PBE+D3 predicts that GaAlSb2 [R3m] (+0.5% biaxial strain in the (0001) plane) has an elastic strain energy of 0.501 meV per atom and a direction-averaged in-plane stress σ_ip (positive for tension) of 0.550 GPa.
DFT-PBE gives orthorhombic HfSi2O6 [C222, orthorhombic] (-2% uniaxial strain along [010]) an elastic strain energy of 1.595 meV per atom and an applied uniaxial stress (σ > 0 for tension) of -1.454 GPa.
revTPSS gives PbCdSeTe [R3m] (-0.8% uniaxial strain along [0001]) an elastic strain energy of 0.213 meV per atom and an applied uniaxial stress (σ > 0 for tension) of -0.301 GPa.
optB88-vdW gives InP (-2.25% uniaxial strain along [110]) an elastic strain energy of 3.502 meV per atom and an applied uniaxial stress (σ > 0 for tension) of -1.883 GPa.
GFN1-xTB (tight binding) predicts that tetragonal Ge3Si [P-4m2, tetragonal] (-2% biaxial strain in the (100) plane) has an elastic strain energy of 8.203 meV per atom and a direction-averaged in-plane stress σ_ip (positive for tension) of -2.689 GPa.
rigid-ion Morse (force field) predicts that Sc2O3 [R3m] (+1% uniaxial strain along [1-100]) has an elastic strain energy of 0.387 meV per atom and an applied uniaxial stress (σ > 0 for tension) of 0.978 GPa.
DFT-PBE predicts that orthorhombic SiGe7 [Pmm2, orthorhombic] (+0.5% biaxial strain in the (001) plane) has an elastic strain energy of 0.567 meV per atom and a direction-averaged in-plane stress σ_ip (positive for tension) of 0.756 GPa.
MACE-MPA-0 (machine-learned potential) predicts that BaSrNb2O6 [P4/mmm] (-0.75% biaxial strain in the (001) plane) has an elastic strain energy of 1.727 meV per atom and a direction-averaged in-plane stress σ_ip (positive for tension) of -2.707 GPa.
DFT-PBE predicts that tetragonal Al2PAs [P-4m2, tetragonal] (+5.4% shear strain between [100] and [001]) has an elastic strain energy of 11.22 meV per atom and a τ_shear of 3.003 GPa.
RPBE gives RbAlO2 [Fd-3m] (+1.6% biaxial strain in the (001) plane) an elastic strain energy of 2.296 meV per atom and a direction-averaged in-plane stress σ_ip (positive for tension) of 1.345 GPa.
Stillinger-Weber (force field) predicts that trigonal CdZnS2 [P3m1, trigonal] (+3% uniaxial strain along [11-20]) has an elastic strain energy of 6.669 meV per atom and an applied uniaxial stress (σ > 0 for tension) of 3.203 GPa.
DFT-PBE predicts that GaIn5N6 [P3m1] (+3% biaxial strain in the (11-20) plane) has an elastic strain energy of 18.79 meV per atom and a direction-averaged in-plane stress σ_ip (positive for tension) of 6.591 GPa.
Stillinger-Weber (force field) predicts that CdTe (-0.5% biaxial strain in the (110) plane) has an elastic strain energy of 0.298 meV per atom and a direction-averaged in-plane stress σ_ip (positive for tension) of -0.278 GPa.
DFT-PBEsol predicts that Sc2InN3 [Immm] (+2.25% shear strain between [100] and [010]) has an elastic strain energy of 2.752 meV per atom and a τ_shear of 3.352 GPa.
PET-OMat-S (machine-learned potential) gives KTaO3 [Pm-3m] (-1% biaxial strain in the (001) plane) an elastic strain energy of 3.834 meV per atom and a direction-averaged in-plane stress σ_ip (positive for tension) of -4.826 GPa.
MACE-MPA-0 (machine-learned potential) gives orthorhombic MnNiF4 [Cmmm, orthorhombic] (+2.25% biaxial strain in the (100) plane) an elastic strain energy of 9.696 meV per atom and a direction-averaged in-plane stress σ_ip (positive for tension) of 5.193 GPa.